| Crystal | Symmetry | Functional | Remark | Result |
|---|---|---|---|---|
| rhombohedral Mg5SSe4 | R3m | r2SCAN-L | - | orientationally averaged effective hole mass (harmonic average) 0.744 m_e |
| rhombohedral CuTe2Y | R3m | TPSS | doubtful: the gap is so narrow that the bands may be inverted | orientationally averaged effective hole mass (harmonic average) 0.329 m_e |
| tetragonal BrInO4Sb2 | P4/mmm | TASK | - | orientationally averaged effective hole mass (harmonic average) 0.747 m_e; median energy of optical transitions 7.034 eV |
| orthorhombic Ag2S3Si | Cmc2_1 | PBEsol | - | orientationally averaged effective hole mass (harmonic average) 0.748 m_e; G_H 17.54 GPa; isotropic Young's modulus in the Voigt–Reuss–Hill (VRH) scheme 48.23 GPa; maximum zone-centre vibrational frequency of the computational cell 556.6 cm⁻¹; ν (Hill average) 0.375; polycrystalline longitudinal sound velocity 4.377 km s⁻¹ |
| monoclinic Hf3S5Se | Cm | r2SCAN+rVV10 | - | orientationally averaged effective hole mass (harmonic average) 0.474 m_e |
| Cs3Au2Br | Immm | PBEsol | - | orientationally averaged effective hole mass (harmonic average) 0.834 m_e; G_H 4.82 GPa; isotropic Young's modulus in the Voigt–Reuss–Hill (VRH) scheme 12.58 GPa; ν (Hill average) 0.305; polycrystalline longitudinal sound velocity 1.802 km s⁻¹ |
| rhombohedral AlO3Sc | R3c | mBJ | - | orientationally averaged effective hole mass (harmonic average) 1.364 m_e |
| orthorhombic InN4ScY2 | Cmmm | HLE17 | - | orientationally averaged effective hole mass (harmonic average) 0.457 m_e |
| AuBiF4 | I41/amd | PBEsol | - | orientationally averaged effective hole mass (harmonic average) 5.394 m_e |
| LuZnAsO | R-3m | r2SCAN | - | orientationally averaged effective hole mass (harmonic average) 0.311 m_e |
| orthorhombic ISeY | Pmmn | rVV10 | - | orientationally averaged effective hole mass (harmonic average) 0.805 m_e; G_H 15.12 GPa; isotropic Young's modulus in the Voigt–Reuss–Hill (VRH) scheme 37.14 GPa; ν (Hill average) 0.228 |
| orthorhombic CaMg2Te3 | Immm | TASK | - | orientationally averaged effective hole mass (harmonic average) 0.420 m_e |
| YInCO | R-3m | PBEsol | - | orientationally averaged effective hole mass (harmonic average) 0.252 m_e; G_H 73.74 GPa; isotropic Young's modulus in the Voigt–Reuss–Hill (VRH) scheme 187.5 GPa; C11 271.5 GPa; C12 71.16 GPa |
| tetragonal ClCs2ORb | P4/mbm | r2SCAN | doubtful | orientationally averaged effective hole mass (harmonic average) 1.251 m_e |
| rhombohedral As2BaO4 | R-3m | r2SCAN+D4 | - | orientationally averaged effective hole mass (harmonic average) 0.932 m_e |
| monoclinic Br4I2InTlZn | C2 | TM | doubtful: the cell isn't fully relaxed | orientationally averaged effective hole mass (harmonic average) 0.766 m_e |
| trigonal AgCaF6Y | P3 | WC | doubtful | orientationally averaged effective hole mass (harmonic average) 6.177 m_e |
| orthorhombic CdMg2Se3TeZn | Pmm2 | r2SCAN | doubtful | orientationally averaged effective hole mass (harmonic average) 0.399 m_e |
| rhombohedral SSeTe2Zn4 | R3m | AM05 | - | orientationally averaged effective hole mass (harmonic average) 0.213 m_e |
| cubic LiPdSiY | F-43m | r2SCAN | - | orientationally averaged effective hole mass (harmonic average) 0.240 m_e |
| orthorhombic AgLaSSe2Sr | Cmcm | vdW-DF-C09 | - | orientationally averaged effective hole mass (harmonic average) 0.771 m_e |
| InAl2P2Sb | Cm | TASK | doubtful | orientationally averaged effective hole mass (harmonic average) 0.276 m_e |
| trigonal CdPbS3Sn | P3m1 | r2SCAN | - | orientationally averaged effective hole mass (harmonic average) 0.469 m_e |
| MgCd2Hg2S5 | R3m | BEEF-vdW | - | orientationally averaged effective hole mass (harmonic average) 0.237 m_e |